First-principles data

Q: What does DFT-r2SCAN give for BaZnSbH (P3m1)?
A: The energy separation between the two highest valence bands is 0.00 eV.

Task: estimate the r2SCAN+rVV10 result for Cs$_{2}$RbInP$_{2}$ (Ibam, no. 72).
Answer: energy separation between the two highest valence bands 0.04 eV

Q: What does r2SCAN+rVV10 give for CsAlP2Se6S (C2)?
A: The energy separation between the two highest valence bands is 0.09 eV.

Task: estimate the r2SCAN+rVV10 result for C15H20N2O3 (Cc).
Answer: energy separation between the two highest valence bands 0.00 eV

Q: What does r2SCAN+rVV10 give for C7H12Cl3NO4 (P-1)?
A: The energy separation between the two highest valence bands is 0.04 eV.

Task: estimate the r2SCAN+rVV10 result for C$_{21}$H$_{28}$Cl$_{6}$O$_{3}$ (P1, no. 1).
Answer: energy separation between the two highest valence bands 0.71 eV

Q: What does DFT-r2SCAN give for CaCdSi$_{2}$O$_{6}$ (P-1, no. 2)?
A: The energy separation between the two highest valence bands is 0.00 eV.

Q: What does r2SCAN+rVV10 give for C$_{11}$H$_{11}$NO$_{4}$ (P2$_{1}$, no. 4)?
A: The energy separation between the two highest valence bands is 0.04 eV.

Task: estimate the DFT-r2SCAN result for NaSi2O4(OH)·H2O (Fdd2).
Answer: energy separation between the two highest valence bands 0.00 eV

Task: estimate the r2SCAN+rVV10 result for (C4H4N2)(C2I2F4) (P-1).
Answer: energy separation between the two highest valence bands 0.08 eV

Q: What does r2SCAN+rVV10 give for Fr$_{3}$Bi$_{2}$Cl$_{9}$ (P-3m1, no. 164)?
A: The energy separation between the two highest valence bands is 0.96 eV.

Q: What does DFT-r2SCAN give for CaCd$_{3}$(CO$_{3}$)$_{4}$ (R32, no. 155)?
A: The energy separation between the two highest valence bands is 0.14 eV.

Task: estimate the r2SCAN+rVV10 result for Cs$_{2}$LiBaBr$_{5}$ (Cmc2$_{1}$, no. 36).
Answer: energy separation between the two highest valence bands 0.00 eV

Q: What does DFT-r2SCAN give for KTaSi3O9 (P-6c2)?
A: The energy separation between the two highest valence bands is 0.03 eV.

Q: What does DFT-r2SCAN give for 1:2 ordered perovskite barium magnesium niobate?
A: The energy separation between the two highest valence bands is 0.00 eV.

Q: What does r2SCAN+rVV10 give for Ag$_{3}$CuCl$_{4}$ (I-42m, no. 121)?
A: The energy separation between the two highest valence bands is 0.51 eV.

Q: What does r2SCAN+rVV10 give for AgPb4O4Cl (P4/n)?
A: The energy separation between the two highest valence bands is 0.21 eV.

Q: What does r2SCAN+rVV10 give for C$_{14}$H$_{13}$NO$_{2}$ (P-1, no. 2)?
A: The energy separation between the two highest valence bands is 0.04 eV.

Q: What does DFT-r2SCAN give for Hf2Pt2AlSb (I-42d)?
A: The energy separation between the two highest valence bands is 0.00 eV.

Task: estimate the r2SCAN+rVV10 result for Rb$_{2}$Mg$_{3}$GeAs$_{4}$ (C222, no. 21).
Answer: energy separation between the two highest valence bands 0.16 eV

Task: estimate the DFT-r2SCAN result for SrBe3O4 (P-62c).
Answer: energy separation between the two highest valence bands 0.00 eV

Task: estimate the r2SCAN+rVV10 result for CsAsCl$_{6}$ (C2/c, no. 15).
Answer: energy separation between the two highest valence bands 0.02 eV

Task: estimate the r2SCAN+rVV10 result for Rb$_{2}$MgTiS$_{4}$ (I-4, no. 82).
Answer: energy separation between the two highest valence bands 0.00 eV

Task: estimate the r2SCAN+rVV10 result for Ag$_{2}$HgGeTe$_{4}$ (I-4, no. 82).
Answer: energy separation between the two highest valence bands 0.00 eV